DFT results

Calculations on a Zn atom (bonded to 4 O and 1 H; to 4 O without the defect; 1.71 Å from the defect) at interstitial H (charge -1; as H on metal; nearest metals Zn at 1.7 Å, Zn at 1.7 Å, Zn at 2.4 Å, Zn at 2.5 Å and Zn at 3.0 Å) in amorphous InGaZnO$_4$ generated with a cooling rate of 270 K/ps with HSE06 on r2SCAN geometries (remark: such values missed their lab check; a learned potential made the glass; usually not the lowest form at this charge; the sign means little, as η is near 1) yield a quadrupole coupling C_Q of ⁶⁷Zn of -21.7 MHz.